Calculated properties

r²SCAN run on Na4Ta3B8 [P-3m1, No. 164] finished: calculated band gap = 0.0 eV
r²SCAN run on MgZr2N3 [Immm, No. 71] finished: formation energy = -1.7 eV/atom
r²SCAN run on Ba5IrO8 [P-1, No. 2] finished: volume = 19 Å³/atom
RPA, on RPBE's structures run on marcasite-type CuSe2 (101) surface, sites: 1 finished: adsorption energy of CO in the RPA = -0.18 eV
r²SCAN run on Sc3Hf2Sn3 [Pnma, No. 62] finished: volume = 23 Å³/atom
r²SCAN run on ScGa3 [P63/mmc] finished: magnetic moment = 0.0 μB/atom
r²SCAN run on ScHf2NbCo8 [R3m, No. 160] finished: magnetic moment = 0.7 μB/atom
r²SCAN run on Zn5O4S [I-4, No. 82] finished: magnetic moment = 0.0 μB/atom